{"formula": "calcium iron oxide (Ca3Fe2O7)", "sg": "Cmc21", "xc": "r2SCAN", "elongation of the equilibrium crystal shape": 1.04, "particle flatness (Wulff model)": 1.019, "largest {hkl} Wulff area fraction [%]": 25, "weighted surface energy γ̄ (Wulff shape) [J/m2]": 0.97, "ΔE_f (5 nm particle) [eV per atom]": -2.343, "sphericity Ψ of the equilibrium particle shape": 0.90}
{"formula": "Mg1 O4 Te1", "sg": "P2/c", "xc": "a fit to the RPA's screening (on r2SCAN's bands)", "screening parameter [Å⁻¹]": 1.45}
{"formula": "magnesium platinum silicide (MgPtSi)", "sg": "Pnma", "case": "(112) face", "xc": "r2SCAN", "WF [eV]": 4.31}
{"formula": "C4 N10 O2", "sg": "P21/c", "xc": "HSE06", "computed electronic band gap [eV]": 3.66}
{"formula": "FeVSbO6", "sg": "P42nm", "xc": "HSE06", "computed E_g (direct) [eV]": 3.11, "volumetric mass density [g cm⁻³]": 5.69, "E_compound − E_competing phases [meV/atom]": 13}
{"formula": "TiAsTe", "sg": "Immm", "case": "(011) surface", "xc": "r2SCAN", "remark": "on (011), N next to Ti, H to As", "kinetic barrier to dissociation of surface-bound NH3 with the r2SCAN meta-GGA [eV]": 2.07, "r2SCAN activation energy for NH3 dissociation from the gas phase [eV]": 1.32, "r2SCAN saddle-point energy for NH3 dissociation [eV]": 1.316}
{"formula": "neodymium rhodium antimonide (NdRh3Sb2)", "sg": "C2/m", "case": "(001) face", "xc": "r2SCAN", "WF [eV]": 3.28}
{"formula": "Y4GeTe3", "sg": "Cmmm", "case": "(201) surface", "xc": "r2SCAN", "remark": "on (201), N next to Y, H to Ge and Y", "kinetic barrier to dissociation of surface-bound NH3 with the r2SCAN meta-GGA [eV]": 1.12, "r2SCAN activation energy for NH3 dissociation from the gas phase [eV]": 0.09, "r2SCAN saddle-point energy for NH3 dissociation [eV]": 0.091}
{"formula": "Ba-Ni-Zn compound BaNi2Zn", "sg": "Pmma", "case": "(001) face, no spin", "xc": "r2SCAN", "γ_surf [J/m2]": 0.31}
{"formula": "Cs2Pd2Au", "sg": "R-3m", "xc": "r2SCAN+rVV10", "volumetric mass density [g cm⁻³]": 5.62, "E_compound − E_competing phases [meV/atom]": 1, "cohesive energy per atom [eV per atom]": 2.99, "electronic density of states at the Fermi level N(E_F) [per eV per atom]": 0.52}
{"formula": "Dy-Ag-Cd compound DyAg4Cd", "sg": "F-43m", "xc": "r2SCAN", "volumetric mass density [g cm⁻³]": 9.89, "E_compound − E_competing phases [meV/atom]": 3, "electronic density of states at the Fermi level N(E_F) [per eV per atom]": 0.47}
{"formula": "magnesium aluminum selenide (Mg3Al2Se6)", "sg": "R-3m", "xc": "r2SCAN+rVV10", "volume [Å³/atom]": 22.6}
{"formula": "Mg2V2O7", "sg": "C2/c", "case": "(100) surface", "xc": "r2SCAN", "γ_surf [J/m2]": 0.81}
{"formula": "Rh7Ir3", "sg": "C2/m", "xc": "r2SCAN", "net spin moment [μ_B/atom]": 0.00}
{"formula": "TcCo5In2", "sg": "I4/mmm", "xc": "r2SCAN", "bulk modulus [GPa]": 155}
{"formula": "aluminum tantalum oxide (AlTa2O6)", "sg": "Cmmm", "case": "no spin", "xc": "r2SCAN", "formation energy from the elements [eV per atom]": -3.06}
{"formula": "Ho-Os compound HoOs2", "sg": "P63/mmc", "case": "(10-11) face", "xc": "r2SCAN", "γ_surf [J/m2]": 2.35}
{"formula": "K2 O1 S3 U1", "sg": "Immm", "xc": "r2SCAN", "computed E_g (direct) [eV]": 0.90, "computed electronic band gap E_g with SOC included [eV]": 0.56}
{"formula": "Ag2 Ge1 Te4 Zn1", "sg": "I-4", "case": "vanadium-on-germanium substitution", "xc": "the study of a defect in HSE06 (with r2SCAN+rVV10's lattice and size correction)", "HSE06 defect acceptor level above the VBM [eV]": 0.04, "deepest defect energy level above the VBM or below the CBM, whichever is closer (DFT-HSE06) [eV]": 0.04}
{"formula": "magnesium zinc selenide (MgZn4Se5)", "sg": "I-4", "xc": "r2SCAN", "computed electronic band gap [eV]": 2.13}
{"formula": "PbZrO4", "sg": "I41/a", "xc": "r2SCAN", "formation energy from the elements [eV per atom]": -2.31}
{"formula": "Hf-Ni compound Hf2Ni", "sg": "I4/mcm", "xc": "r2SCAN", "volumetric mass density [g cm⁻³]": 12.98, "E_compound − E_competing phases [meV/atom]": 13, "cohesive energy per atom [eV per atom]": 6.11, "electronic density of states at the Fermi level N(E_F) [per eV per atom]": 0.65}
{"formula": "F1 O3 P1 Sn1", "sg": "P21/c", "xc": "r2SCAN+rVV10", "net spin moment [μ_B/atom]": 0.00}
{"formula": "Mg-Ag-Sn compound Mg2Ag5Sn", "sg": "Pbam", "case": "sulfur interstitial", "xc": "r2SCAN", "ΔV_rel(S_i) [Å³]": 29.6, "Δμ_tot of the cell upon incorporation of a single S atom [μB]": 0.00}